Simulation summary

Within r2SCAN meta-GGA, MgIrAl (space group P-62m) is found to have an absorption cross section per unit volume of a small sphere in water from 400 to 700 nm of 15 μm²/μm³ and an absorption cross section per unit volume of a small sphere in water from 700 to 1350 nm of 4.2 μm²/μm³.